DFT-PBEsol run on (010) Ag6ZnGa5 surface (C2/m, no. 12), 8.7 Å slab finished: surface energy = 0.84 J/m²
DFT-PBEsol run on Rh2Pt7 (P-31m), (10-10) surface, 8.2 Å film finished: surface energy = 2.45 J/m²
DFT-PBEsol run on (11-20) GdZnPO surface (R-3m, no. 166), 7.8 Å slab finished: surface energy = 1.03 J/m²
hybrid DFT (HSE06) run on (100) LaRhNiP2 surface (P4/nmm, no. 129), 6.1 Å slab (remark: doubtful: it includes the strain energy of another functional's geometry) finished: surface energy = 1.14 J/m²
GAM run on (11-20) Ge3Si2C surface (P3m1, no. 156), 5.5 Å slab (remark: doubtful: it includes the strain energy of another functional's geometry) finished: surface energy = 0.07 J/m²
PET-OMat-S (machine-learned potential) run on (001) spinel manganese dioxide surface, 4.0 Å slab (remark: not the ground state) finished: surface energy = 0.97 J/m²
DFT (LDA) run on UMn4P2 (P42/mnm), (001) surface, 3.6 Å film (remark: doubtful) finished: surface energy = 2.83 J/m²
DFT-PBEsol run on (100) AlB2P2As surface (C2, no. 5), 5.1 Å slab finished: surface energy = 1.34 J/m²
WC run on (100) LuCoH3 surface (Cmcm, no. 63), 7.1 Å slab (remark: doubtful: it includes the strain energy of another functional's geometry) finished: surface energy = 1.83 J/m²
WC run on (001) CaGa2Al surface (Pnma, no. 62), 16.7 Å slab (remark: doubtful: it includes the strain energy of another functional's geometry) finished: surface energy = 0.99 J/m²
hybrid DFT (HSE06) run on Ir2S3 (Pbcn), (010) surface, 9.0 Å film (remark: doubtful: it includes the strain energy of another functional's geometry) finished: surface energy = 1.54 J/m²
r2SCAN+D4+SOC run on (100) InAl2As2Sb surface (I-4m2, no. 119), 8.5 Å slab finished: surface energy = 0.75 J/m²